## ZnHgMgS₃ (010) surface (space group Imm2, no. 44), t_film = 8.0 Å
mTASK results
calculated smallest direct gap: 2.738 eV

## Cu₂I₃ (space group Cc, no. 9)
HSE06 results
density of states within about 0.2 eV of the Fermi level: 0.664 states/eV per atom

## Bi₂STeI₂, Br replacing I (Br(I)) (site 2 of 2) in a sheet, substitution level 1/12
HSEsol results
remark: doubtful
ionization energy: 6.7 eV

## Sn₂SrGe₂, (112̄0)-oriented film, around 10 Å in thickness, indices relative to the ordered structure's axes, outermost Sn exchanged for Al
r²SCAN results
work function: 3.4 eV

## ZrNi2Ga, (110) film, about 8 Å thick, with Al for the outermost Ga
HSE03 results
work function: 3.8 eV

## PtPd₁₅Ge₈Si₈ (space group I4mm, no. 107)
SG4 results
density of states within about 0.4 eV of the Fermi level: 0.276 states/eV per atom

## WZr₂Ge₂ (100) surface (space group P4/mbm, no. 127), t_film = 10.2 Å
r²SCAN results
work function: 4.0 eV

## Zn₆Pt₄La (space group P6̄m2, no. 187)
LDA results
density of states within about 0.4 eV of the Fermi level: 0.362 states/eV per atom